First-principles data

Sc2Ni3P4 [Cmce, #64] | DFT-r2SCAN | G: 61 GPa | Young's modulus (Y): 159 GPa
SrMgCu4 [F-43m, #216] | DFT-r2SCAN | G: 21 GPa | Young's modulus (Y): 58 GPa
IrNb9Se20 [P-1, #2] | r2SCAN+rVV10 | G: 26 GPa | Young's modulus (Y): 65 GPa
Hf2(CN2)N2 [P-3m1] | DFT-r2SCAN | G: 32 GPa | Young's modulus (Y): 89 GPa